formula & space group & system & theory & remark & result \\
\hline
monoclinic Fe$_3$Au$_8$ & C2/m & AFM, alternating (010) planes & r2SCAN+rVV10 & - & mean density of states in a window of roughly ±0.4 eV centred on E$_F$ 0.549 states/eV per atom; largest local magnetic moment (spin contribution) 3.392 Bohr magnetons; relative energy vs. the run started from ferromagnetic order 62.70 meV per Fe atom \\
orthorhombic SrAu$_2$GeO$_4$ & I222 & -3% strain along the [010] axis, no transverse cell relaxation & PET-MAD-S 1.6 (machine-learned potential) & - & E$_{strain}$ 6.174 meV atom⁻¹; σ$_{uniaxial}$ (tensile > 0) -3.956 GPa \\
beryllium silver tin telluride BeAg2SnTe4 & C2 & - & r2SCAN-L & - & computed bandgap 0.61 eV \\
TaReS2Se2 & - & sheet & rev-vdW-DF2 & doubtful & ionization potential 5.97 eV \\
monoclinic Mg$_6$Co$_4$ZnCdSi$_4$ & Cm & at the lattice parameters of Mg$_6$Ir$_4$ZnCdSi$_4$ & r2SCAN & - & mean density of states in a window of roughly ±0.4 eV centred on E$_F$ 0.472 states/eV per atom \\
trigonal VPt$_4$S$_3$Se$_7$ & P3m1 & - & LDA & - & magnetic moment 0.08 μ_B/atom \\
cubic LiLuRhSb & F-43m & at the lattice parameters of LiScRhSb & HSE06 & - & effective mass of electrons 0.33 m_e \\
C16H12S2 & P21 & - & rVV10 & doubtful & effective mass of electrons 7.21 m_e \\